Computed values

ordered Ge0.25Si0.75 (P-4m2), Ag substituting for Ge, alloy with ordered site occupancies; DD-RSH-CAM (remark: less sure for a partly filled d or f shell; this method missed its lab check); transition level above valence band (+1/0) 0.30 eV; transition level below conduction band (+1/0) 0.60 eV; transition level above valence band (0/-1) 0.58 eV; transition level below conduction band (0/-1) 0.32 eV
wurtzite GaN (P6_3mc), Cu substituting for Ga, total magnetization (μB): 1 for q = -1, 0 for q = -2; HSE; transition level above valence band (-1/-2) 2.90 eV; transition level below conduction band (-1/-2) 0.31 eV
α-GeTe (R3m), La substituting for Ge; r2SCAN+rVV10 with HSE06 band edges + a hydrogenic model with r2SCAN's band mass (remark: spin-orbit coupling matters here, and is left out; less sure for a partly filled d or f shell; this method missed its lab check); transition level above valence band (+1/0) 0.72 eV; transition level below conduction band (+1/0) 0.00 eV
hexagonal La2O3, defect pair of a vacancy on the O sublattice and Si substituting for La, lowest formation energy configuration for each q; HSE (remark: not checked against measurements); transition level above valence band (+3/+2) 3.71 eV
α-quartz SiO2 (P3221), Br on O's site, net spin 0 μB at charge +1 and 1 μB at charge 0; r²SCAN (remark: this method missed its lab check); transition level above valence band (+1/0) 4.57 eV; transition level below conduction band (+1/0) 2.04 eV
zincite (ZnO), Mn substituting for Zn; r2SCAN with HSE06 band edges (remark: less sure for a partly filled d or f shell; the host's gap may be too narrow; this method missed its lab check); transition level above valence band (+2/+1) 0.65 eV; transition level below conduction band (+2/+1) 1.89 eV; transition level above valence band (+1/0) 1.41 eV; transition level below conduction band (+1/0) 1.13 eV
monoclinic HfO2, defect pair of the H interstitial and N substituting for O, O site surrounded by 3 Hf atoms averaging 2.08 Å away, m_tot(q = +1) = 1 μB, m_tot(q = 0) = 0 μB; HSE (remark: one charge is never the lowest (negative U)); transition level above valence band (+1/0) 1.17 eV; transition level below conduction band (+1/0) 4.55 eV
vanadium on Mo's site in free-standing monolayer 2H-MoS2; dielectric-dependent range-separated hybrid r2SCAN (remark: such values missed their lab check); transition level above valence band (+1/0) 0.19 eV; transition level below conduction band (+1/0) 2.57 eV; transition level relative to the vacuum level (+1/0) -6.47 eV; transition level above valence band (0/-1) 1.05 eV; transition level below conduction band (0/-1) 1.70 eV; transition level relative to the vacuum level (0/-1) -5.61 eV
Hf_Mo defect in a free-standing 2H-MoSe2 monolayer; r2SCAN+rVV10 (remark: such values missed their lab check); transition level above valence band (-1/-2) 1.41 eV; transition level below conduction band (-1/-2) 0.16 eV; transition level relative to the vacuum level (-1/-2) -4.17 eV
excess La atom in non-crystalline Al2O3, cell average, taking the minimum-energy configuration from each cell; HSE06 on r2SCAN geometries (remark: not checked against measurements; a learned potential made the glass; charge or spin leaves the guest in some cells; a charge between them is left out, as it didn't stay on the guest); transition level above valence band (+3/+1) 4.05 eV
B3 AlAs, Br substituting for As; r2SCAN with HSE06 band edges; transition level above valence band (+2/+1) 1.58 eV; transition level below conduction band (+2/+1) 0.51 eV; transition level above valence band (+1/0) 1.85 eV; transition level below conduction band (+1/0) 0.23 eV
excess Ca atom in non-crystalline Si3N4, cell average, taking the minimum-energy configuration from each cell; HSE06 on r2SCAN geometries (remark: not checked against measurements; a learned potential made the glass; the guest binds to a flaw of the glass in some cells; a charge between them is left out, as it didn't stay on the guest); transition level above valence band (+2/0) 2.01 eV
Co_Pt defect in a free-standing 1T-PtS2 monolayer; dielectric-dependent range-separated hybrid r2SCAN (remark: such values missed their lab check); transition level above valence band (0/-1) 1.48 eV; transition level below conduction band (0/-1) 1.69 eV; transition level relative to the vacuum level (0/-1) -5.79 eV
alpha-Al2O3 (R-3c), Ru substituting for Al; DD-RSH-CAM (remark: less sure for a partly filled d or f shell; the host's gap may be too wide); transition level above valence band (-1/-2) 9.06 eV; transition level below conduction band (-1/-2) 0.92 eV
MgO (Fm-3m), Fe on Mg's site; r2SCAN with HSE06 band edges (remark: less sure for a partly filled d or f shell; an unsure finite-size correction; the carriers may be the host's own; a charge may not be stable; the host's gap may be too narrow; this method missed its lab check); transition level above valence band (+3/+2) 0.39 eV; transition level below conduction band (+3/+2) 6.15 eV
an extra Mo atom in amorphous Zn2SiO4, mean over cells' lowest sites; PBEsol on r2SCAN geometries (remark: not checked against measurements; a learned potential made the glass; an electronic state is unsure; a charge between them is left out, as it didn't stay on the guest); transition level above valence band (+3/+1) 1.66 eV